Simulation summary

- amorphous GaZnO_x (Ga/Zn = 2/1), O atom (bonded to 2 Ga and 2 Zn; 3.64 Å from the defect) at interstitial H (charge -1; as a hydroxyl; nearest metals Zn at 2.4 Å, Ga at 2.4 Å, Ga at 2.4 Å, Zn at 2.5 Å and Ga at 2.6 Å): r²SCAN (remark: such values missed their lab check; a learned potential made the glass; metals trap two of the electrons; includes a lasting rearrangement of the glass) quadrupole coupling C_Q of ¹⁷O 3.49 MHz, field-gradient asymmetry η 0.66
- Y-substituted polar orthorhombic HfO2 with Y on 12.5% of cation sites and 3.12% of the O sites vacant to compensate it, (111) film, biaxial strain ε = 0%, one Hf28Y4O62 quasirandom cell, lowest-lying unconstrained +P to −P path found, 32 f.u.: HSE06 on r2SCAN+rVV10 geometries (remark: not checked against measurements) switching barrier 34.5 meV per formula unit